{"formula": "GaAs", "sg": "F-43m", "case": "ordered alloy with Sb on 1 of 8 As sites, neutral Ga8As7Sb cell of symmetry F-43m, in tension along [111], other stresses relaxed", "xc": "RPBE", "tensile Cauchy stress σ at a strain of 1% [GPa]": 1.04, "tensile Cauchy stress σ at a strain of 2.5% [GPa]": 2.54, "tensile Cauchy stress σ at a strain of 5% [GPa]": 4.81, "tensile Cauchy stress σ at a strain of 7.5% [GPa]": 6.68, "tensile Cauchy stress σ at a strain of 10% [GPa]": 8.04, "tensile Cauchy stress σ at a strain of 12.5% [GPa]": 8.79}
{"formula": "short-circuited metal-insulator-metal stack (metal: Pt(111), insulator: wurtzite Al₀.₆₇Sc₀.₃₃N(0001))", "case": "8 cation planes thick, ordered alloy with zigzag chains of the rarer cation, fcc Pt strained to fit the film, abrupt single-domain model, with Mo in place of the metal of the electrode's first plane at its top interface, polarized toward the top interface, at the interface that the polarization points away from", "xc": "r2SCAN+rVV10", "remark": "not checked against measurements; an electrode reconstructed", "N_contacts/A for Al(film)–Pt(electrode) [per nm²]": 21.7, "shortest Al(film)–Pt(electrode) distance [Å]": 3.01, "average length of interfacial contacts between Al atoms of the film and Pt atoms of the electrode [Å]": 3.04}
{"formula": "*CH₂N → *HCN + *H on Ni₂Al₃(10-11) (Al-terminated)", "xc": "rev-vdW-DF2", "remark": "this method missed its lab check", "activation energy from the adsorbed reactant [eV]": 1.25}
{"formula": "polar o-Hf₀.₅Zr₀.₅O₂ co-doped on the cation sublattice with Mg (6.25%) and W (6.25%)", "case": "stress-free, one quasi-random Hf14Zr14Mg2W2O64 cell", "xc": "r2SCAN+rVV10", "mean Mg charge state from Bader partitioning, positive for electron loss [e]": 1.78, "mean Hf charge state from Bader partitioning, positive for electron loss [e]": 2.73, "mean Zr charge state from Bader partitioning, positive for electron loss [e]": 2.69, "mean W charge state from Bader partitioning, positive for electron loss [e]": 3.14, "mean O charge state from Bader partitioning, positive for electron loss [e]": -1.34}